Simulation summary

| crystal | space group | system | theory | remark | ΔEf [eV per atom] | lab value |
|---|---|---|---|---|---|---|
| tetragonal ZrTiO₄ | I4₁/a, #88 | - | MACE-MPA-0 (machine-learned potential) | - | -3.34 | ZrTiO4 (Pbcn): formation enthalpy = -2024.1 kJ/mol (298 K) |
| orthorhombic Ti₃CN₂ | Immm, #71 | - | DFT (PBE) | doubtful: it includes the strain energy of another functional's geometry | -1.47 | - |
| monoclinic YScTaNbO₈ | P2, #3 | - | SevenNet-0 (machine-learned potential) | - | -3.17 | - |
| tetragonal Ba₆HfTiO₁₀ | I4̄2m, #121 | - | SevenNet-0 (machine-learned potential) | - | -2.93 | - |
| monoclinic Ti₃Co₄Al₅ | Pm, #6 | - | r2SCAN meta-GGA | - | -0.31 | - |
| monoclinic BaSrZrTiO₆ | Pm, #6 | - | DFT (PBE) | - | -3.17 | - |
| cubic Zn₃CdTe₄ | P4̄3m, #215 | - | DFT-LDA | - | -0.40 | - |
| orthorhombic MoWSi₂O₈ | Immm, #71 | - | DFT (PBEsol) | - | -2.35 | - |
| orthorhombic TiVSi₄ | Amm2, #38 | - | DFT (PBEsol) | - | -0.52 | - |
| hexagonal TaN | P6₃/mmc, #194 | - | PET-OMAD-S (machine-learned potential) | - | -1.12 | TaN (phase not stated): formation enthalpy = -252.4 kJ/mol (298 K) |
| monoclinic Hf₂ZrTiS₈ | C2/m, #12 | nanosheet, thickness 1 layer | MACE-MPA-0+D3(BJ) (machine-learned potential) | - | -1.51 | - |
| tetragonal Sr₂CuO₄ | I4/mmm, #139 | - | DFT (PBE) | - | -1.90 | - |
| monoclinic SnSi₂Ge₃C₆ | Cm, #8 | - | WC | doubtful: it includes the strain energy of another functional's geometry | 0.27 | - |
| Zr4C3N | Pm-3m | - | rVV10 | doubtful: it includes the strain energy of another functional's geometry | -1.17 | - |
| Pt4Se4Te3S | P3m1 | - | PBE+D3(BJ) | - | -0.38 | - |
| CoMoS2Se2 | Cm | - | DFT-LDA | - | -0.51 | - |